Computed values

| compound | symmetry | functional | result |
|---|---|---|---|
| NiCaSr | P2_1/m | r2SCAN+rVV10 | average net Bader charge per Sr atom 1.02 e; average net Bader charge per Ca atom 0.54 e; average net Bader charge per Ni atom -1.56 e |
| Al4PtYGe2 | R-3m | r2SCAN | average net Bader charge per Y atom 1.72 e; average net Bader charge per Pt atom -4.51 e; average net Bader charge per Al atom 1.90 e; average net Bader charge per Ge atom -2.41 e |
| ordered PtIn0.5Ga0.5 | Pmmn | r2SCAN | average net Bader charge per Pt atom -0.85 e; average net Bader charge per In atom 0.89 e; average net Bader charge per Ga atom 0.81 e |
| IrNiSr2Ge2 | Ibam | r2SCAN+rVV10 | average net Bader charge per Sr atom 1.20 e; average net Bader charge per Ni atom -0.19 e; average net Bader charge per Ir atom -0.95 e; average net Bader charge per Ge atom -0.63 e |
| BiPd5Sb | P4/mmm | r2SCAN | average net Bader charge per Pd atom -0.24 e; average net Bader charge per Bi atom 0.57 e; average net Bader charge per Sb atom 0.63 e |
| In2K2Te3 | C2/m | r2SCAN+rVV10 | average net Bader charge per K atom 0.80 e; average net Bader charge per In atom 0.60 e; average net Bader charge per Te atom -0.93 e |
| Tl4SeS2 | Cmcm | r2SCAN+rVV10 | average net Bader charge per Tl atom 0.62 e; average net Bader charge per Se atom -0.69 e; average net Bader charge per S atom -0.89 e |
| alpha-manganese(IV) fluoride | - | r2SCAN+U | average net Bader charge per Mn atom 2.26 e; average net Bader charge per F atom -0.56 e |